* monoclinic FeNa5Ge2O8 [C2, no. 5]: r²SCAN net spin moment 0.3 Bohr magnetons per atom
* rhombohedral scandium bismuth manganese oxide (ScBiMn2O6) [R3, no. 146]: GGA-PBEsol net spin moment 0.8 Bohr magnetons per atom